When the aluminum-niobium pair ($\mathrm{Al_{Sn}}$–$\mathrm{Nb_{Sn}}$) in tetragonal rutile SnO$_{2}$ (charge 0, atom: Nb with 6 O at 1.93 to 2.08 Å, part of the defect) is calculated with PBEsol ΔSCF on r²SCAN geometries (remark: such values missed their lab check, which had only other elements; less sure, as charge may have moved towards the hole), the Nb 3d BE shift referenced to the niobium-on-tin defect with charge +1 is -0.42 eV.